{"formula": "BiIn8As9", "sg": "P1", "case": "near configuration", "xc": "DFT (LDA)", "remark": "doubtful: it includes the strain energy of another functional's geometry", "interaction energy of the pair (negative for attraction) [eV]": -0.001}
{"formula": "dizirconium silicide", "sg": "I4/mcm", "case": "point defect Pb_Si, site fraction 1/8", "xc": "r2SCAN+SOC", "substitution energy [eV]": 2.0}
{"formula": "Ag3SbTe4", "sg": "Pmn21", "case": "Sn substituting for Sb, 1 in 4", "xc": "optB88-vdW", "theoretical widest gap near the Fermi level [eV]": 0.457, "theoretical gap between filled and empty levels [eV]": 0.000}
{"formula": "Au3Mn", "sg": "I4/mmm", "xc": "BEEF-vdW", "density of states within about 0.2 eV of the Fermi level [states/eV per atom]": 0.390, "mean Fermi velocity [10⁵ m/s]": 7.347, "spin polarisation near the Fermi level [%]": -27.00, "largest spin moment on one atom [μB]": 4.010}
{"formula": "CoC14N2H18O5", "sg": "Pm", "xc": "DSH", "theoretical widest gap near the Fermi level [eV]": 5.606, "theoretical gap between filled and empty levels [eV]": 5.606, "largest spin moment on one atom [μB]": 2.765}
{"formula": "Ga2YSb", "sg": "P4/mmm", "xc": "DFT-PBEsol", "density of states within about 0.4 eV of the Fermi level [states/eV per atom]": 0.366}
{"formula": "BiSc2O", "sg": "P4/nmm", "case": "neutral point defect V_O, 32-atom host supercell", "xc": "DFT-r2SCAN", "mean outward shift of the defect site's first shell of neighbours [Å]": 0.035, "largest shift of a host atom [Å]": 0.181}
{"formula": "minium (lead(II,IV) oxide)", "case": "point defect B_O (site 1 of 2), site fraction 1/16", "xc": "mBEEF", "net spin moment of the cell [μB]": 0.999, "largest spin moment on one atom [μB]": 0.235}